According to GGA-PBE, RuAl3Sc4 in Im-3m has an elastic-constant Debye temperature TD of 462.8 K.